First-principles data

Within HSEsol, K4Cd4As2BiSb in #107 (-3.6% biaxial strain parallel to (110)) is found to have a calculated minimum direct band gap of 0.409 eV.
Within PBEsol+DMFT, MnTiF6 in #148 is found to have a long-time d-shell moment in the paramagnet (maximum over sites) of 4.898 μ_B and a largest instantaneous d-shell moment m_inst of 4.908 μ_B.